According to HSE06, the hexagonal GaInO5Zn2(11-20) surface [P63/mmc, #194] (outermost layer GaInO5Zn2, subsurface GaInO5Zn2, from the bulk band edges) has an electron affinity of 4.01 eV.
According to r2SCAN, the tetragonal Al4Ir3La2Pt(001) surface [P-4m2, #115] (outermost layer Al, subsurface IrPt) has a work function of 4.14 eV.
According to r2SCAN with HSE06 band edges, La on In's site in orthorhombic LaInO3 [Pnma] has a zero phonon line (electron capture at charge +1) of 3.81 eV, a relaxation energy (electron capture at charge +1) of 1.09 eV, a mean phonon energy (electron capture at charge +1) of 49 meV, a lower bound on the Huang Rhys factor (electron capture at charge +1) of 22.2, a classical barrier to nonradiative capture (electron capture at charge +1) of 1.70 eV and an emission peak if radiative (electron capture at charge +1) of 2.72 eV.
At the HSE06 level, the tetragonal Al4CN2O(110) surface [I-42m, #121] (outermost layer Al2CO, subsurface Al2N2, from the bulk band edges) shows an ionization potential of 6.36 eV.
According to r2SCAN, CuPt-ordered GaAs0.5P0.5 [R3m, #160] has an energy above hull of 10 meV/atom, a cohesive energy of 3.46 eV/atom and a density of 4.74 g/cm³.
At the HSE06 level, the Au(Si)–F(i) center in silicon-I (remark: shallow levels aren't counted) shows a highest stable charge of 2 e and a lowest stable charge of -1 e.
According to r2SCAN with HSE06 band edges, Cl(O) in monoclinic O7PbTi3 [P21/m, #11] (2e position (0.83, 0.25, 0.94), grown under conditions most conducive to this defect) (remark: further charges may be stable) has a formation energy with Fermi level in mid gap of 1.15 eV.
According to r2SCAN with HSE06 band edges, Cd(Ag) in cubic Ag3AuSe2 [I4132, #214] (in the growth regime where the defect forms most readily) has a formation energy with Fermi level in mid gap of 0.53 eV.
According to r2SCAN, the cubic AgLi2Sb(331) surface [F-43m, #216] (outermost layer a half layer of Li, subsurface Ag, from the bulk band edges) has an ionization potential of 3.42 eV.
According to r2SCAN, the trigonal InMg2Sr3(11-20) surface [P-3m1, #164] (outermost layer InMg2Sr3, subsurface InMg2Sr3) has a tensile surface stress averaged over directions of 0.6 N/m.
At the r2SCAN+U+rVV10 level, monoclinic Br6Mn2Sn [C2/m, #12] shows a net moment of 0.00 μB per atom.
At the r2SCAN level, the (0001) surface of Zr6O [P-31m] (ending in half a plane of O over 3 Zr) shows a surface energy of 1.66 J/m².